Relaxed structures from a DFT study of the aqueous equilibrium [RhCl2(H2O)4]⁺ + Cl⁻ ⇌ [RhCl3(H2O)3] + H2O

They can include metastable forms and fragments. Learned potentials proposed many of the starting structures.

A dissolved species (3 Cl, 6 H, 3 O and 1 Rh atoms, singlet), relaxed in B3LYP-D4 in a continuum of water:
13
pbc="F F F"
Rh -0.478 0.06 -0.177
Cl -1.07 1.848 -1.536
Cl -2.314 0.316 1.223
Cl -1.523 -1.516 -1.529
O 0.601 1.389 1.078
O 0.21 -1.526 1.057
O 1.295 -0.18 -1.321
H 1.236 -0.969 -1.89
H -0.048 -2.387 0.681
H 0.038 1.694 1.814
H 0.857 2.2 0.603
H 1.412 0.567 -1.937
H -0.216 -1.497 1.933

A dissolved species (3 Cl, 6 H, 3 O and 1 Rh atoms, singlet), relaxed in B3LYP-D4 in a continuum of water:
13
pbc="F F F"
Rh 0.134 -0.447 -0.205
Cl -1.404 -2.124 -0.677
Cl 1.634 -1.889 0.829
Cl 1.177 -0.593 -2.276
O -1.225 0.965 -1.022
O -0.81 -0.149 1.674
O 1.412 1.181 0.27
H 2.08 0.921 0.931
H -2.075 0.537 -1.235
H -1.668 -0.609 1.71
H 1.926 1.45 -0.514
H -0.282 -0.55 2.389
H -0.898 1.308 -1.874

A dissolved species (3 Cl, 6 H, 3 O and 1 Rh atoms, singlet), relaxed in B3LYP-D4 in a continuum of water:
13
pbc="F F F"
Rh -0.068 -0.05 0.279
Cl -0.709 0.026 2.509
Cl -2.086 -1.115 -0.352
Cl 1.997 1.019 0.736
O -0.902 1.798 -0.092
O 0.797 -1.905 0.539
O 0.548 -0.16 -1.752
H 1.104 -2.046 1.454
H -0.149 0.131 -2.367
H -1.699 1.965 0.445
H 1.304 0.434 -1.914
H -0.277 2.511 0.139
H 0.14 -2.608 0.375

A dissolved species (3 Cl, 6 H, 3 O and 1 Rh atoms, singlet), relaxed in B3LYP-D4 in a continuum of water:
13
pbc="F F F"
Rh 0.15 0.126 0.342
Cl -1.263 -1.513 1.302
Cl 0.659 1.026 2.423
Cl 1.498 1.715 -0.788
O -1.452 1.406 0.127
O -0.283 -0.726 -1.555
O 1.747 -1.175 0.498
H -1.152 2.3 -0.124
H 1.995 -1.539 -0.371
H -0.277 -0.061 -2.267
H -1.168 -1.131 -1.578
H -1.961 1.521 0.95
H 1.507 -1.949 1.041

A dissolved species with 12 outer waters (3 Cl, 30 H, 15 O and 1 Rh atoms, singlet), relaxed in B3LYP-D4 in a continuum of water:
49
pbc="F F F"
Rh -0.066 0.666 1.426
Cl 0.278 0.918 3.747
Cl -2.428 0.84 1.721
Cl 2.296 0.529 1.083
O 0.039 2.696 1.11
O -0.168 -1.388 1.609
O -0.423 0.401 -0.606
H 0.112 -1.749 2.508
H -1.143 1.009 -0.948
H 0.636 3.144 1.771
H 0.382 0.516 -1.192
H 0.423 2.9 0.202
H -1.072 -1.766 1.39
O -3.456 -0.325 -2.869
H -3.348 -0.214 -3.825
H -2.754 -0.967 -2.6
O -2.508 -2.343 0.819
H -3.012 -1.519 0.933
H -2.259 -2.352 -0.134
O 1.727 0.486 -2.143
H 2.388 0.465 -1.427
H 1.642 -0.456 -2.432
O -1.486 -1.878 -1.728
H -0.711 -2.267 -2.181
H -1.095 -1.095 -1.273
O 1.556 3.735 3.073
H 1.437 2.915 3.593
H 2.502 3.757 2.857
O 2.833 -3.592 2.549
H 2.559 -3.337 1.638
H 2.79 -4.561 2.565
O -1.413 4.089 -2.354
H -1.474 4.116 -3.321
H -1.917 3.285 -2.084
O 1.888 -2.514 0.123
H 1.043 -2.243 0.551
H 2.416 -1.698 0.214
O 1.227 -2.216 -2.539
H 1.514 -2.448 -1.621
H 1.735 -2.794 -3.127
O 0.978 3.32 -1.284
H 1.256 2.514 -1.752
H 0.159 3.621 -1.753
O 0.752 -2.373 3.855
H 1.077 -1.571 4.297
H 1.555 -2.826 3.491
O -2.532 1.77 -1.413
H -2.98 1.736 -0.549
H -2.956 1.065 -1.972
